Simulation summary

r²SCAN+D3(BJ) gives S_Se (3-fold site) in ScSe5 (Cmcm) (1 in every 30 substituted) (remark: doubtful: the cells may differ in a second way, such as a distortion that only some of them made, so their differences needn't come from the stated change) a lattice constant a of 3.780 Å, a lattice constant b of 14.43 Å, a lattice constant c of 11.25 Å, a mean distance from the doped site to its nearest neighbour of 2.248 Å and a change in volume per atom of -0.254 %. DFT (PBEsol) gives Mg8SiSn3 (111) (Pm-3m) (7.7 Å thick) an ionization energy of 3.5 eV.